{"compound": "NdGaO3", "space_group": "Pnma", "lab value": "band gap 3.8 eV (single crystal)", "method": "PBE0", "theoretical bandgap energy [eV]": 6.16}
{"compound": "monoclinic IrSnTe4", "space_group": "P2/m, #10", "method": "DFT (LDA)", "electronic DOS in a window of about ±0.2 eV centered on the Fermi energy [states/eV per atom]": 0.396, "Voigt–Reuss–Hill shear modulus [GPa]": 32.40, "aggregate Young's modulus Y (VRH) [GPa]": 83.65, "ν_H": 0.291, "polycrystalline longitudinal elastic wave velocity v_l [km s⁻¹]": 3.574, "isotropic aggregate V_S [km s⁻¹]": 1.940}
{"compound": "monoclinic Tl2BaPb2Te4", "space_group": "C2/m, #12", "method": "PET-OMat-S (machine-learned potential)", "lowest optical phonon frequency at Γ (imaginary shown as negative) [cm-1]": 10.49}
{"compound": "rhombohedral CsErS2", "space_group": "R-3m, #166", "method": "hybrid DFT (HSE06)", "volume per atom [Å³ per atom]": 28.7}
{"compound": "cubic AuSnSb", "space_group": "F-43m, #216", "method": "optPBE-vdW", "volume per atom [Å³ per atom]": 27.2}
{"compound": "TiZrSnS6", "space_group": "R3", "system": "on the lattice of TiVSnS6", "method": "DFT (PBEsol)", "theoretical bandgap energy [eV]": 0.20}
{"compound": "monoclinic MnAu3Mg", "space_group": "P2_1/m, #11", "system": "fixed MnAu3Al cell", "method": "hybrid DFT (HSE06)", "electronic DOS in a window of about ±0.2 eV centered on the Fermi energy [states/eV per atom]": 0.278, "spin polarization near the Fermi level [%]": -10.95, "maximum local spin moment [μ_B]": 4.465}
{"compound": "tetragonal Mg2ZrTiO6", "space_group": "P4/mmm, #123", "method": "SevenNet-0 (machine-learned potential)", "formation energy [eV per atom]": -2.47}
{"compound": "Zr2FeIr2CoAl2", "space_group": "P-4m2", "method": "MACE-MPA-0 (machine-learned potential)", "Voigt–Reuss–Hill shear modulus [GPa]": 72.41, "aggregate Young's modulus Y (VRH) [GPa]": 191.0, "c11 [GPa]": 289.8, "c12 [GPa]": 91.46, "c13 [GPa]": 146.5, "c33 [GPa]": 233.3}
{"compound": "orthorhombic Ba2ScBiSn2O9", "space_group": "Cmmm, #65", "method": "DFT (LDA)", "remark": "doubtful: it includes the strain energy of another functional's geometry", "formation energy [eV per atom]": -2.53}
{"compound": "orthorhombic AgCu2O4", "space_group": "Imma, #74", "method": "WC", "electronic DOS in a window of about ±0.4 eV centered on the Fermi energy [states/eV per atom]": 0.463}
{"compound": "Fe3Al5", "space_group": "P4/mmm", "method": "DFT (r2SCAN)", "c44 [GPa]": 157.6, "ν_H": 0.212, "polycrystalline longitudinal elastic wave velocity v_l [km s⁻¹]": 7.998, "isotropic aggregate V_S [km s⁻¹]": 4.836, "Debye temperature (elastic) [K]": 691.2}